Q: What does SG4 give for a neutral native Hf interstitial in HfTiMo2N2 (Pm, #6) (24-site supercell, all Δμ = 0 relative to the elemental phases) (remark: doubtful: it includes the strain energy of another functional's geometry)?
A: The formation enthalpy is 6.60 eV.

Q: What does PET-MAD-S 1.6 (machine-learned potential) give for a neutral Ti vacancy in Ba2TiMoO6 (Fm-3m) (40-atom cell, from the pure elements)?
A: The formation enthalpy is 4.92 eV.

Q: What does DFT-PBEsol give for a neutral vacancy on the Ni sublattice (6-fold site) in CeNiZn (P-62m, #189) (27-site supercell, all Δμ = 0 relative to the elemental phases)?
A: The formation enthalpy is 1.24 eV.

Task: estimate the PET-OMAD-S+D3(BJ) (machine-learned potential) result for neutral antisite S on the Se sublattice in YAgSSe (Cmm2, #35) (32-site supercell, all Δμ = 0 relative to the elemental phases).
Answer: formation enthalpy -0.52 eV

Task: estimate the PET-OMat-S (machine-learned potential) result for a neutral vacancy on the La sublattice in La2Ni9Si (Cmmm, #65) (36-site supercell, all Δμ = 0 relative to the elemental phases).
Answer: formation enthalpy 4.38 eV

Q: What does DFT-r2SCAN give for neutral O in an interstitial position in Hf2GaN (P6_3/mmc, #194) (32-site supercell, all Δμ = 0 relative to the elemental phases) (remark: doubtful)?
A: The formation enthalpy is -3.09 eV.

Task: estimate the DFT-HSE06 result for neutral antisite La on the Sn sublattice in La2SnGe2 (P4/mbm, #127) (30-site supercell, all Δμ = 0 relative to the elemental phases) (remark: doubtful: it includes the strain energy of another functional's geometry).
Answer: formation enthalpy 0.13 eV

Q: What does BLYP give for a neutral Si vacancy (next to 4 Ge) in SnSi4CGe4 (I-4m2) (50-atom cell, from the pure elements) (remark: doubtful: it includes the strain energy of another functional's geometry)?
A: The formation enthalpy is -1.41 eV.

Task: estimate the r2SCAN-L result for a neutral Ti-on-Nb antisite in Ti3Nb2Al2C3 (R-3m) (40-atom cell, from the pure elements) (remark: doubtful: it includes the strain energy of another functional's geometry).
Answer: formation enthalpy -0.34 eV

Q: What does DFT-r2SCAN give for a neutral Au vacancy (next to 1 Au and 6 Sn) in Au6CuInSn8 (P-3m1) (48-atom cell, from the pure elements) (remark: doubtful)?
A: The formation enthalpy is 0.98 eV.

Task: estimate the DFT (LDA) result for a neutral native Sn interstitial in Na2SnBr4 (Cmmm, #65) (28-site supercell, all Δμ = 0 relative to the elemental phases) (remark: doubtful: it includes the strain energy of another functional's geometry).
Answer: formation enthalpy 1.65 eV

Q: What does MACE-MPA-0 (machine-learned potential) give for neutral antisite Zr on the Ir sublattice (site 1 of 2) in ZrTaIr6 (P4/mmm, #123) (32-site supercell, all Δμ = 0 relative to the elemental phases)?
A: The formation enthalpy is 1.07 eV.

Q: What does PET-OMat-S (machine-learned potential) give for a neutral Te-on-Ge antisite in Ca2SnGeTe4 (P2/m) (32-atom cell, from the pure elements)?
A: The formation enthalpy is 1.44 eV.

Task: estimate the DFT-PBEsol result for a neutral vacancy on the In sublattice (site 4 of 6) in In6AlAs2Sb5 (Cm, #8) (42-site supercell, all Δμ = 0 relative to the elemental phases).
Answer: formation enthalpy 2.07 eV

Task: estimate the DFT-HSE06 result for neutral antisite As on the Al sublattice (site 1 of 2) in Ga3Al4As7 (Imm2, #44) (28-site supercell, all Δμ = 0 relative to the elemental phases) (remark: doubtful: it includes the strain energy of another functional's geometry).
Answer: formation enthalpy 2.81 eV

Q: What does DFT-HSE06 give for a neutral vacancy on the Pd sublattice in Mg5Pd (P4/mmm, #123) (in the palladium-rich limit, using a cell of 24 atoms) (remark: doubtful: it includes the strain energy of another functional's geometry)?
A: The formation enthalpy is 2.04 eV.